First-principles data

crystal	space group	expt.	method	result
C12H15ClN2O2S	No. 2	-	r2SCAN+rVV10	theoretical least direct gap slope with log volume 0.01 eV; hydrostatic bulk modulus 13.5 GPa
Y4N2Te2S	No. 12	-	DFT-r2SCAN	theoretical least direct gap slope with log volume 0.34 eV; hydrostatic bulk modulus 53.7 GPa
CoC6N6H3	No. 162	-	DFT-r2SCAN	theoretical least direct gap slope with log volume -3.14 eV; hydrostatic bulk modulus 39.5 GPa
AuAl5Te8	P-42m	-	r2SCAN+rVV10	theoretical least direct gap slope with log volume -2.03 eV; hydrostatic bulk modulus 37.2 GPa
K2Sn2Se5	No. 15	-	r2SCAN+rVV10	theoretical least direct gap slope with log volume 1.94 eV; hydrostatic bulk modulus 24.7 GPa
CaTiO3	No. 167	CaTiO3 (Pnma): bulk modulus 176 GPa	DFT-r2SCAN	theoretical least direct gap slope with log volume -1.79 eV; hydrostatic bulk modulus 192 GPa
Cu2BeSiS4	I-42m	-	DFT-r2SCAN	theoretical least direct gap slope with log volume -4.11 eV; hydrostatic bulk modulus 94.2 GPa
SrCo4O8	C2/m	-	r2SCAN+U	theoretical least direct gap slope with log volume 0.91 eV; log moment slope with log volume 1.44; hydrostatic bulk modulus 93.6 GPa
MnPd3O8	R-3m	-	DFT-r2SCAN	theoretical least direct gap slope with log volume -2.21 eV; log moment slope with log volume 0.26; hydrostatic bulk modulus 96.1 GPa
MgMnSe2	No. 160	-	r2SCAN+rVV10	theoretical least direct gap slope with log volume -2.65 eV; log moment slope with log volume 0.15; hydrostatic bulk modulus 52.7 GPa
Rb2HgO2	No. 139	-	DFT-r2SCAN	theoretical least direct gap slope with log volume -1.49 eV; hydrostatic bulk modulus 27.4 GPa
α-Cu(H2PO2)2	-	-	r2SCAN+rVV10	theoretical least direct gap slope with log volume 2.68 eV; log moment slope with log volume 0.06; hydrostatic bulk modulus 22.3 GPa
ZnAs2	P43212	ZnAs2 (P21/c): bulk modulus 56 GPa	DFT-r2SCAN	theoretical least direct gap slope with log volume -3.00 eV; hydrostatic bulk modulus 61.5 GPa
KGdSiS4	No. 4	-	r2SCAN+rVV10	theoretical least direct gap slope with log volume 0.05 eV; log moment slope with log volume 0.00; hydrostatic bulk modulus 28.5 GPa
C16H10BrNO2	No. 2	-	r2SCAN+rVV10	theoretical least direct gap slope with log volume 1.36 eV; hydrostatic bulk modulus 10.2 GPa
MgGeF6	R-3	-	DFT-r2SCAN	theoretical least direct gap slope with log volume -3.21 eV; hydrostatic bulk modulus 25.5 GPa